(310)-oriented Hf₃Si surface [P4₂/n, tetragonal] by r2SCAN+rVV10 -> WF 3.65 eV
(170)-oriented DyPdCd₂ surface [Cmcm, orthorhombic] by DFT-r2SCAN -> WF 3.58 eV
(331)-oriented B32 LiCd surface by DFT-r2SCAN -> WF 3.51 eV
(401)-oriented Hf₅Zr₂N₂ surface [C2/m, monoclinic] by DFT-r2SCAN -> WF 3.65 eV